Computed values

formula	functional	remark	step attachment energy at the ascending step edge, relative to the terrace (negative if bound to the step) [eV]
single Ta atom adsorbed at the B step edge (triangular microfacet) of Re(0001)	DFT-PBEsol	-	-1.059
single Ni atom adsorbed at the B step edge (triangular microfacet) of Ir(111)	r2SCAN+rVV10	-	-0.730
single Ti atom adsorbed at an A-type, square-microfaceted step of Hf(0001)	r2SCAN+rVV10	the slab's magnetism may be an artefact	-0.613